First-principles data

elementary step cyclo[CH(SiI3)CHCHCHCH]_ads → Cp_ads + SiI3_ads at the silicon-terminated TaSi2(10-12) surface by RPBE//rev-vdW-DF2 (remark: the reactant is unbound in this method, so this means little) => intrinsic activation energy of the surface step, from the adsorbed reactant 1.02 eV
reaction Ni(CH2CHCH2)(Cp)* → Ni(CH2CHCH)(Cp)* + H* on Si-terminated NiSi2(111) by optB88-vdW//rev-vdW-DF2 (remark: the same calculation in rev-vdW-DF2 missed its lab check) => intrinsic activation energy of the surface step, from the adsorbed reactant 1.36 eV, apparent activation energy relative to the gas-phase reactant -0.48 eV
the reaction BC* → B* + C* on Ru(10-15) by r2SCAN+rVV10//rev-vdW-DF2 (remark: the same calculation in rev-vdW-DF2 missed its lab check) => intrinsic activation energy of the surface step, from the adsorbed reactant 1.08 eV
HN(CH3)2(ads) → CH3NHCH2(ads) + H(ads) on the Ni(111) surface by optB88-vdW//rev-vdW-DF2 (remark: the same calculation in rev-vdW-DF2 missed its lab check) => intrinsic activation energy of the surface step, from the adsorbed reactant 0.94 eV, apparent activation energy relative to the gas-phase reactant -0.31 eV